Compound	Space group	Case	Theory	Result	expt.
CdGa$_2$S$_2$Se$_2$	C2, monoclinic	with the lattice vectors of ZnGa$_2$S$_2$Se$_2$	DFT (PBE)	calculated electronic band gap 1.76 eV	unstrained CdGa2S2Se2 (phase not stated): band gap = 2.67 eV (300 K, direct, absorption)
Ba$_2$ScBiO$_6$	P4/mmm, tetragonal	-	SevenNet-l3i5 (machine-learned potential)	single-crystal elastic constant C44 63.79 GPa	-